SiO2(101) (α-cristobalite, 4.9 single silanols/nm²), band of the twist of CH2 bonded to C and O (the lower in wavenumber of 2 such; one mode per cell) at the reacting site after the step O-HfCl3* + glycol → O-HfCl2(OCH2CH2OH)* + HCl (earlier: HfCl4 binds at O-H and loses Cl as HCl), 1.6 nm² surface cell; PBEsol (remark: such values missed their lab check in r2SCAN+rVV10; another conformer than in r2SCAN+rVV10; the product may have lower forms); harmonic normal-mode frequency 1199 1/cm